First-principles data

At the r2SCAN+rVV10 level, the reaction Si-O + CH3OH → Si-OCH3 + H-O of one molecule with one Si-O bond in amorphous silicon oxycarbide with 9% C and no H (modelled as Si42C10O64) (at one 1.63 Å bond picked as typical, with the attacked Si bonded to 4 O, and the leaving O to 2 Si at an angle of 134° to the bond) (remark: barely checked against measurements; the glass is a bond-switching model; probably about 0.2 eV too low, to judge by coupled cluster on molecules) shows a reaction barrier measured from the free molecule and the empty glass of 1.33 eV and an activation energy relative to the molecule's lowest-energy state next to the bond of 2.01 eV.